Simulation summary

| crystal | space group | theory | result |
|---|---|---|---|
| NiPd₂Ga₈ | C2/m | DFT (r2SCAN) | real part of the relative permittivity at 633 nm -15; absorptive part ε2 of the complex permittivity for 633 nm light 27 |
| YZnGa₅ | P4/mmm | DFT (r2SCAN) | Vzz at the Y nucleus -1.71 ×10²¹ V/m²; ηQ(Y) 0.00 |